DFT results

Task: estimate the HSE result for a Sn atom occupying a Pb lattice site in Rb2PbTe2 (Ibam) (site fraction 1/6).
Answer: computed widest gap near the Fermi level 1.737 eV and computed gap between filled and empty levels 1.737 eV